First-principles data

According to ωB97X-D3(BJ), the reactant complex of the gas-phase oxidative addition IrCp + HI → IrHCpI (in the S = 1 spin state) has an entropy at 298 K and 1 bar relative to the separated reactants of -141.0 J/(mol K), a total Hirshfeld charge on the first reactant's atoms of -0.20 e and a net spin population on the first reactant's atoms of 1.88.

At the ωB97X-D3(BJ) level, the encounter complex in the gas-phase protolytic reaction of Ta(CH₃)₂Cl₂I with HI yielding Ta(CH₃)Cl₂I₂ and CH₄ (singlet state) shows an entropy at 298 K and 1 bar relative to the separated reactants of -115.1 J/(mol K) and a total Hirshfeld charge on the first reactant's atoms of -0.01 e.

At the ωB97X-D3(BJ) level, the product complex of the gas-phase reaction Hf(CH3O)(MeCp)2(CH3) + SiH(NH2)3 → HfH(CH3O)(MeCp)(CH3) + Si(NH2)3(cyclo[C(CH3)CHCHCHCH]) (singlet; second reactant: a molecular model of a hydride on nitride; surface modeled: silicon nitride) shows an entropy at 298 K and 1 bar relative to the separated reactants of -199.6 J/(mol K), a Hf-N distance (shorter additional bond between the two reactants) of 2.43 Å, a Hf-N Mayer bond order (shorter additional bond between the two reactants) of 0.34, a Hf-N distance (longer additional bond between the two reactants) of 2.47 Å, a Hf-N Mayer bond order (longer additional bond between the two reactants) of 0.33 and a Hf-Si distance (additional bond between the two reactants) of 3.11 Å.

According to ωB97X-D3(BJ), the reactant complex of the gas-phase abstraction MoO2(acac)2 + OH → MoO2(CH3C(O)CHC(CH2)O)(acac) + H2O (doublet; acac: acetylacetonate) has an entropy at 298 K and 1 bar relative to the separated reactants of -127.1 J/(mol K), a C-O distance (additional bond between the two reactants) of 2.42 Å, a C-O Mayer bond order (additional bond between the two reactants) of 0.16, a total Hirshfeld charge on the first reactant's atoms of 0.14 e and a net spin population on the first reactant's atoms of 0.16.